DFT results

hexagonal La2O3 (space group P-3m1), Zr on La's site next to a vacancy of O, charge 0, spin 1/2, on the O site with 4 La at a mean 2.39 Å, about Cs symmetry, nucleus: La with 6 O at 2.34 to 2.78 Å, 3.76 Å from the atom with the most spin by PBEsol on HSE06 geometries (remark: hardly checked against measurements for such a metal; this charge is never the stable one; the orbital term is left out, and may be large; the isotropic part lacks core polarization) => A<sub>iso</sub>(¹³⁹La) 48.0 MHz, lanthanum-139 axial hyperfine parameter b (with A∥ = a + 2b) 9.48 MHz